NaAuTe2 [C2/m] by MACE-MPA-0 (machine-learned potential) (remark: doubtful: it relaxed to a cell whose proportions differ from the given one's by over 8%) => VRH shear modulus G 6.50 GPa, Hill-averaged Young's modulus 17.70 GPa, VRH Poisson's ratio 0.362, longitudinal sound speed in the polycrystalline material 2.273 km/s, transverse elastic wave velocity in the polycrystal 1.057 km/s, Debye characteristic temperature from elastic data 109.5 K
Co2PdNi6 [C2/m, no. 12] by MACE-MPA-0 (machine-learned potential) => VRH shear modulus G 96.75 GPa, Hill-averaged Young's modulus 251.2 GPa, VRH Poisson's ratio 0.298, longitudinal sound speed in the polycrystalline material 6.037 km/s, transverse elastic wave velocity in the polycrystal 3.237 km/s, Debye characteristic temperature from elastic data 476.6 K
YbZn2P2 [P-3m1] by r²SCAN => VRH shear modulus G 49.31 GPa, Hill-averaged Young's modulus 122.4 GPa, elastic modulus C11 156.2 GPa, elastic modulus C12 49.61 GPa, elastic modulus C13 41.87 GPa, elastic modulus C33 132.6 GPa
Ba2SrCaS4 [Imma] by PET-OMat-S+D3(BJ) (machine-learned potential) => VRH shear modulus G 30.30 GPa, Hill-averaged Young's modulus 75.40 GPa, frequency of the highest optical mode at Γ in the computed cell 253.5 cm^-1, energy relative to the P2/m ordering 0.085 meV per atom, VRH Poisson's ratio 0.244, longitudinal sound speed in the polycrystalline material 4.810 km/s